Simulation summary

Formula; Space group; Functional; Result
Pt6TiMg; P4/mmm, tetragonal; PBEsol; "elastic stiffness constant C33 347.1 GPa; elastic stiffness constant C44 136.0 GPa; polycrystalline Poisson's ratio ν (Hill average) 0.297; longitudinal acoustic velocity (polycrystalline average) 4.721 km/s; transverse sound velocity vt of the polycrystalline aggregate 2.536 km/s; θD from the mean sound velocity 343.1 K"
Sr2Se3; I41md, tetragonal; PBEsol; "elastic stiffness constant C33 80.34 GPa; elastic stiffness constant C44 12.69 GPa; polycrystalline Poisson's ratio ν (Hill average) 0.306; longitudinal acoustic velocity (polycrystalline average) 3.521 km/s; transverse sound velocity vt of the polycrystalline aggregate 1.860 km/s; θD from the mean sound velocity 206.3 K"
PtZr2H2; I4/mmm, tetragonal; PBEsol; "elastic stiffness constant C33 232.7 GPa; elastic stiffness constant C44 52.48 GPa; directionally averaged bare plasma frequency 5.290 eV; ωp (basal plane) 5.624 eV; bare c-axis plasma frequency ωp,c 4.549 eV; bulk resistivity × MFP, directional mean 8.311 10⁻¹⁶ Ω m²"
Y2BaO2; I4/mmm, tetragonal; BLYP; "elastic stiffness constant C33 53.58 GPa; elastic stiffness constant C44 9.26 GPa; polycrystalline Poisson's ratio ν (Hill average) 0.280"
Rh2LaSi2P; I4/mmm, tetragonal; HSE06; "elastic stiffness constant C33 170.4 GPa; elastic stiffness constant C44 7.26 GPa; polycrystalline Poisson's ratio ν (Hill average) 0.377"
Zr3HfCN3; P3m1, trigonal; PBEsol; "elastic stiffness constant C33 552.3 GPa; elastic stiffness constant C44 127.9 GPa; polycrystalline Poisson's ratio ν (Hill average) 0.242; longitudinal acoustic velocity (polycrystalline average) 7.292 km/s; transverse sound velocity vt of the polycrystalline aggregate 4.256 km/s; θD from the mean sound velocity 614.9 K"
AuRu2Hf3; P4/mmm, tetragonal; PBEsol; "elastic stiffness constant C33 254.7 GPa; elastic stiffness constant C44 71.51 GPa; polycrystalline Poisson's ratio ν (Hill average) 0.334; longitudinal acoustic velocity (polycrystalline average) 4.367 km/s; transverse sound velocity vt of the polycrystalline aggregate 2.180 km/s; θD from the mean sound velocity 281.1 K"
VLiBeO4; I-4, tetragonal; LDA; "elastic stiffness constant C33 112.9 GPa; elastic stiffness constant C44 46.50 GPa; polycrystalline Poisson's ratio ν (Hill average) 0.237; longitudinal acoustic velocity (polycrystalline average) 6.368 km/s; transverse sound velocity vt of the polycrystalline aggregate 3.736 km/s; θD from the mean sound velocity 562.8 K"
TlSrBr3; R3c; PBEsol; "elastic stiffness constant C33 19.23 GPa; elastic stiffness constant C44 6.95 GPa; maximum phonon frequency at Γ (simulation cell) 146.2 cm⁻¹; polycrystalline Poisson's ratio ν (Hill average) 0.383; longitudinal acoustic velocity (polycrystalline average) 2.367 km/s; transverse sound velocity vt of the polycrystalline aggregate 1.030 km/s"
Cu4Zn2Ca; I4/mmm, tetragonal; PBEsol; "elastic stiffness constant C33 186.5 GPa; elastic stiffness constant C44 29.28 GPa; polycrystalline Poisson's ratio ν (Hill average) 0.336; longitudinal acoustic velocity (polycrystalline average) 4.578 km/s; transverse sound velocity vt of the polycrystalline aggregate 2.275 km/s; θD from the mean sound velocity 312.9 K"
AuLaMgGe2; I-4m2, tetragonal; PBEsol; "elastic stiffness constant C33 113.9 GPa; elastic stiffness constant C44 20.37 GPa; directionally averaged bare plasma frequency 4.098 eV; ωp (basal plane) 3.305 eV; bulk resistivity × MFP, directional mean 14.69 10⁻¹⁶ Ω m²; ab-plane ρ × λ 23.64 10⁻¹⁶ Ω m²"
NbTiHf2N; P4/mmm, tetragonal; r²SCAN; "elastic stiffness constant C33 263.9 GPa; elastic stiffness constant C44 110.9 GPa; directionally averaged bare plasma frequency 4.358 eV; ωp (basal plane) 4.378 eV; bare c-axis plasma frequency ωp,c 4.319 eV; bulk resistivity × MFP, directional mean 12.21 10⁻¹⁶ Ω m²"
ordered ZnSe0.25Te0.75; P4/mmm, tetragonal; HSE06; "elastic stiffness constant C33 85.06 GPa; elastic stiffness constant C44 29.88 GPa; polycrystalline Poisson's ratio ν (Hill average) 0.293; longitudinal acoustic velocity (polycrystalline average) 3.857 km/s; transverse sound velocity vt of the polycrystalline aggregate 2.088 km/s; θD from the mean sound velocity 245.4 K"
Zn5YSb; P4/mmm, tetragonal; HSE06; "elastic stiffness constant C33 116.1 GPa; elastic stiffness constant C44 32.99 GPa; polycrystalline Poisson's ratio ν (Hill average) 0.275; longitudinal acoustic velocity (polycrystalline average) 3.990 km/s; transverse sound velocity vt of the polycrystalline aggregate 2.224 km/s; θD from the mean sound velocity 268.2 K"
Ni2Si3; P63/mmc, hexagonal; PBEsol; "elastic stiffness constant C33 353.8 GPa; elastic stiffness constant C44 92.33 GPa; polycrystalline Poisson's ratio ν (Hill average) 0.330; longitudinal acoustic velocity (polycrystalline average) 7.063 km/s; transverse sound velocity vt of the polycrystalline aggregate 3.559 km/s; θD from the mean sound velocity 508.2 K"
Au2TaZr5; P-4m2, tetragonal; PBEsol; "elastic stiffness constant C33 287.2 GPa; elastic stiffness constant C44 54.45 GPa; polycrystalline Poisson's ratio ν (Hill average) 0.293; longitudinal acoustic velocity (polycrystalline average) 4.657 km/s; transverse sound velocity vt of the polycrystalline aggregate 2.521 km/s; θD from the mean sound velocity 310.4 K"
CoNbSi; P4/nmm, tetragonal; HSE06; "elastic stiffness constant C33 444.5 GPa; elastic stiffness constant C44 123.0 GPa; polycrystalline Poisson's ratio ν (Hill average) 0.254; longitudinal acoustic velocity (polycrystalline average) 7.483 km/s; transverse sound velocity vt of the polycrystalline aggregate 4.298 km/s; θD from the mean sound velocity 601.8 K"
ordered Ba0.5Ca0.5Te; R-3m, rhombohedral; PBEsol; "elastic stiffness constant C33 56.40 GPa; elastic stiffness constant C44 28.89 GPa; polycrystalline Poisson's ratio ν (Hill average) 0.261; longitudinal acoustic velocity (polycrystalline average) 3.578 km/s; transverse sound velocity vt of the polycrystalline aggregate 2.035 km/s; θD from the mean sound velocity 203.5 K"
Ir3V2Si; P4/mmm, tetragonal; PBEsol; "elastic stiffness constant C33 477.4 GPa; elastic stiffness constant C44 154.9 GPa; directionally averaged bare plasma frequency 5.144 eV; ωp (basal plane) 5.497 eV; bare c-axis plasma frequency ωp,c 4.354 eV; bulk resistivity × MFP, directional mean 9.410 10⁻¹⁶ Ω m²"
ZrV2Ru3; P4/mmm; PBEsol; "elastic stiffness constant C33 319.5 GPa; elastic stiffness constant C44 66.75 GPa; directionally averaged bare plasma frequency 4.279 eV; ωp (basal plane) 4.661 eV; bare c-axis plasma frequency ωp,c 3.388 eV; bulk resistivity × MFP, directional mean 9.775 10⁻¹⁶ Ω m²"
Cu5MoNbTi; P4/mmm, tetragonal; PBEsol; "elastic stiffness constant C33 223.6 GPa; elastic stiffness constant C44 106.0 GPa; polycrystalline Poisson's ratio ν (Hill average) 0.344; longitudinal acoustic velocity (polycrystalline average) 5.499 km/s; transverse sound velocity vt of the polycrystalline aggregate 2.680 km/s; θD from the mean sound velocity 379.5 K"
CdRbP; P63/mmc, hexagonal; PBEsol; "elastic stiffness constant C33 37.53 GPa; elastic stiffness constant C44 13.93 GPa; polycrystalline Poisson's ratio ν (Hill average) 0.235; longitudinal acoustic velocity (polycrystalline average) 3.736 km/s; transverse sound velocity vt of the polycrystalline aggregate 2.198 km/s; θD from the mean sound velocity 235.4 K"
La3Zn2Ga; P4/mmm; PBEsol; "elastic stiffness constant C33 74.55 GPa; elastic stiffness constant C44 35.97 GPa; directionally averaged bare plasma frequency 4.295 eV; ωp (basal plane) 4.281 eV; bare c-axis plasma frequency ωp,c 4.322 eV; bulk resistivity × MFP, directional mean 12.59 10⁻¹⁶ Ω m²"
Cd4ScZr3; I4mm, tetragonal; HSE06; "elastic stiffness constant C33 105.6 GPa; elastic stiffness constant C44 70.86 GPa; polycrystalline Poisson's ratio ν (Hill average) 0.270; longitudinal acoustic velocity (polycrystalline average) 4.361 km/s; transverse sound velocity vt of the polycrystalline aggregate 2.449 km/s; θD from the mean sound velocity 288.7 K"